{"compound": "reaction Rh(acac)(cod)* + O* → Rh(cyclo[CH2CH2CHCHCH2CHCHCH])(acac)* + OH* on Rh(211)", "system": "acac: acetylacetonate, cod: 1,5-cyclooctadiene", "method": "harmonic transition-state theory on rev-vdW-DF2", "remark": "this method missed its lab check on barriers; the barrier may be far too high, as the path may not begin at the reactant's lowest pose", "log10(kf/s⁻¹) at 200 °C, per site at unit coverages": -2.5, "log10(kf/s⁻¹) at 300 °C, per site at unit coverages": 0.3, "log10(kf/s⁻¹) at 400 °C, per site at unit coverages": 2.2}
{"compound": "reaction MoH2Cp2* → MoH2(Cp)* + (Cp)* on Mo(110)", "method": "harmonic transition-state theory on optB88-vdW//rev-vdW-DF2", "remark": "the same calculation in rev-vdW-DF2 missed its lab check on barriers; an adsorbate's ring lies on the surface, and has nearly left its metal; it probably has a faster way to split", "200 °C forward rate constant, log10(k/s⁻¹)": 10.4, "300 °C forward rate constant, log10(k/s⁻¹)": 10.9, "400 °C forward rate constant, log10(k/s⁻¹)": 11.3}
{"compound": "reaction SiH3CH3* → CH3* + SiH3* on Ni/Si-terminated NiSi(111) precovered with 5.2 CH3 per nm²", "system": "in-plane cell area 1.16 nm²", "method": "harmonic transition-state theory on RPBE//rev-vdW-DF2", "remark": "the barrier may be too high, as the path starts above the reactants' lowest state; the layer rearranges into a higher form than its reference, and a lower one may exist; the reactant is unbound in this method, so this means little", "200 °C forward rate constant, log10(k/s⁻¹)": -16.1, "300 °C forward rate constant, log10(k/s⁻¹)": -11.6, "400 °C forward rate constant, log10(k/s⁻¹)": -8.5}
{"compound": "the reaction CH2CHCH* + O* → CH2CHC* + OH* on Pt(111)", "method": "harmonic transition-state theory on optB88-vdW//rev-vdW-DF2", "remark": "the same calculation in rev-vdW-DF2 missed its lab check on barriers", "log10(kf/s⁻¹) at 200 °C, per site at unit coverages": -0.5, "log10(kf/s⁻¹) at 300 °C, per site at unit coverages": 1.9, "log10(kf/s⁻¹) at 400 °C, per site at unit coverages": 3.7, "log10 of the reverse rate constant in s⁻¹ at 300 °C, per site at unit coverages": 1.3}
{"compound": "the reaction (CH3)2NNH2* → CH3N(CH2)NH2* + H* on Ru(0001) precovered with 5.9 Cl per nm²", "system": "1.02 nm² cell", "method": "harmonic transition-state theory on rev-vdW-DF2", "remark": "this method missed its lab check on clean surfaces' barriers; may be too fast, as any rise to the separated fragments isn't counted", "200 °C forward rate constant, log10(k/s⁻¹)": 8.2, "300 °C forward rate constant, log10(k/s⁻¹)": 8.9, "400 °C forward rate constant, log10(k/s⁻¹)": 9.3}
{"compound": "bond scission of adsorbed CH3F that gives CH3* and F* on iridium (100)", "method": "harmonic transition-state theory on optB88-vdW//rev-vdW-DF2", "remark": "the same calculation in rev-vdW-DF2 missed its lab check on barriers", "200 °C forward rate constant, log10(k/s⁻¹)": -1.6, "300 °C forward rate constant, log10(k/s⁻¹)": 0.9, "400 °C forward rate constant, log10(k/s⁻¹)": 2.7, "log10 of the reverse rate constant in s⁻¹ at 300 °C, per site at unit coverages": -4.0, "log10 of the probability of reaction per surface impingement from the gas at 300 °C": -11.0}
{"compound": "CCCHC(CF2)O* → CCCHC(CF)O* + F* on Al/Cu-terminated θ-CuAl2(101)", "method": "harmonic transition-state theory on RPBE//rev-vdW-DF2", "200 °C forward rate constant, log10(k/s⁻¹)": 4.2, "300 °C forward rate constant, log10(k/s⁻¹)": 5.6, "400 °C forward rate constant, log10(k/s⁻¹)": 6.6, "log10 of the reverse rate constant in s⁻¹ at 300 °C, per site at unit coverages": -7.4}
{"compound": "reaction Ni(iPr-amd)2* → Ni(CH3CH(CH3)NC(CH3)NC(CH3)CH3)(iPr-amd)* + H* on Al-terminated Ni2Al3(10-11)", "system": "iPr-amd: N,N'-diisopropylacetamidinate", "method": "harmonic transition-state theory on rev-vdW-DF2", "remark": "this method missed its lab check on barriers; the barrier may be far too high, as the path may not begin at the reactant's lowest pose", "200 °C forward rate constant, log10(k/s⁻¹)": -1.4, "300 °C forward rate constant, log10(k/s⁻¹)": 1.2, "400 °C forward rate constant, log10(k/s⁻¹)": 3.0, "log10 of the reverse rate constant in s⁻¹ at 300 °C, per site at unit coverages": -1.3, "log10 of the probability of reaction per surface impingement from the gas at 300 °C": 0.0}
{"compound": "AlClI3* → AlClI2* + I* step on Al-terminated D0₂₃-ZrAl3(110)", "method": "harmonic transition-state theory on RPBE//rev-vdW-DF2", "remark": "an earlier saddle may be higher", "200 °C forward rate constant, log10(k/s⁻¹)": 10.1, "300 °C forward rate constant, log10(k/s⁻¹)": 10.6, "400 °C forward rate constant, log10(k/s⁻¹)": 10.9, "log10 of the reverse rate constant in s⁻¹ at 300 °C, per site at unit coverages": 0.6}
{"compound": "elementary step cyclo[CH(SiH)CHCHCHCH]* → cyclo[CH(Si)CHCHCHCH]* + H* on tetragonal MoSi2(110) with mixed Mo/Si termination", "method": "harmonic transition-state theory on optB88-vdW//rev-vdW-DF2", "remark": "the same calculation in rev-vdW-DF2 missed its lab check on barriers", "200 °C forward rate constant, log10(k/s⁻¹)": 8.3, "300 °C forward rate constant, log10(k/s⁻¹)": 9.3, "400 °C forward rate constant, log10(k/s⁻¹)": 10.1, "log10 of the reverse rate constant in s⁻¹ at 300 °C, per site at unit coverages": 10.1}
{"compound": "the reaction ScCp2Cl* → ScCpCl* + (Cp)* on Al/Sc-terminated Al3Sc(111) precovered with 5.4 C2H5 per nm²", "system": "2.03 nm² cell", "method": "harmonic transition-state theory on optB88-vdW//rev-vdW-DF2", "remark": "the same calculation in rev-vdW-DF2 missed its lab check on clean surfaces' barriers; the layer rearranges into a higher form than its reference, and a lower one may exist; may be too fast, as any rise to the separated fragments isn't counted; DFT didn't follow the whole path", "200 °C forward rate constant, log10(k/s⁻¹)": -16.1, "300 °C forward rate constant, log10(k/s⁻¹)": -11.1, "400 °C forward rate constant, log10(k/s⁻¹)": -7.5, "common logarithm of the reaction probability per surface collision from the gas phase at 300 °C, layer blocking not included": -21.3}
{"compound": "the reaction CH3* → CH2* + H* on Co/Si-terminated CoSi2(110)", "method": "harmonic transition-state theory on RPBE//rev-vdW-DF2", "200 °C forward rate constant, log10(k/s⁻¹)": 5.9, "300 °C forward rate constant, log10(k/s⁻¹)": 7.1, "400 °C forward rate constant, log10(k/s⁻¹)": 7.9, "log10 of the reverse rate constant in s⁻¹ at 300 °C, per site at unit coverages": 7.4}